TiNb3Ga2, thin (010)-oriented layer, approximately 13 Å thick, indexed in the ordered unit cell, with Al on the outermost Ga sites | LDA | density of states N(E) averaged over approximately EF ± 0.2 eV 1.001 states/eV per atom
CaPtSi in P2_1/c, #14, (010) surface plane, 8.6-Å-thick slab | r2SCAN | density of states N(E) averaged over approximately EF ± 0.2 eV 0.430 states/eV per atom
Cu7Al3 in C2/m, #12, (110) surface plane, 7.1-Å-thick slab | LDA | density of states N(E) averaged over approximately EF ± 0.2 eV 0.274 states/eV per atom
Zr3Co2Cu in P4/mmm, #123, (110) surface plane, 9.0-Å-thick slab | r2SCAN | density of states N(E) averaged over approximately EF ± 0.2 eV 0.953 states/eV per atom
YZr2Zn in P4mm, #99, (110) surface plane, 9.3-Å-thick slab | PBEsol | density of states N(E) averaged over approximately EF ± 0.2 eV 1.387 states/eV per atom
MnFe3Co in Imm2, #44, (100) surface plane, 6.0-Å-thick slab | LDA (remark: doubtful) | density of states N(E) averaged over approximately EF ± 0.2 eV 1.738 states/eV per atom | spin polarization near the Fermi level -4.07 % | maximum site-projected spin moment 2.876 μ_B
VIr3In2 in P4/mmm, #123, (101) surface plane, 11.2-Å-thick slab | rMS-RPBEl | density of states N(E) averaged over approximately EF ± 0.2 eV 0.621 states/eV per atom
TiNiSi2, thin (100)-oriented layer, approximately 11 Å thick, indexed in the ordered unit cell, with Hf on the outermost Ti sites | PBEsol | density of states N(E) averaged over approximately EF ± 0.2 eV 0.687 states/eV per atom
GdRuSi in P4/nmm, #129, (100) surface plane, 8.3-Å-thick slab | r2SCAN | density of states N(E) averaged over approximately EF ± 0.2 eV 0.642 states/eV per atom | spin polarization near the Fermi level -15.70 % | maximum site-projected spin moment 6.918 μ_B
NpFe2Si2 in I4/mmm, #139, (100) surface plane, 7.8-Å-thick slab | LDA (remark: doubtful) | density of states N(E) averaged over approximately EF ± 0.2 eV 2.038 states/eV per atom | spin polarization near the Fermi level 71.43 %
V5W2Cr in I4/mmm, #139, (100) surface plane, 6.3-Å-thick slab | HISS | density of states N(E) averaged over approximately EF ± 0.2 eV 0.816 states/eV per atom
Pt4ZnAl3 in I4/mmm, #139, (100) surface plane, 8.0-Å-thick slab | PBEsol (remark: doubtful) | density of states N(E) averaged over approximately EF ± 0.2 eV 0.283 states/eV per atom